Simulation summary

When lithium substituting for gallium adjacent to calcium substituting for gallium in gallium mononitride (GaN) (charge -2, spin 1/2, about Cs symmetry, nucleus: Ga with 4 N at 1.92 to 1.96 Å, 4.65 Å from the atom with the most spin, mean of 2 alike) is calculated with PBEsol on HSE06 geometries (remark: the isotropic part lacks core polarization), the A_iso(⁶⁹Ga) is 1.05 MHz and the axial hyperfine coupling constant b of ⁶⁹Ga (with A∥ = a + 2b) is 1.90 MHz.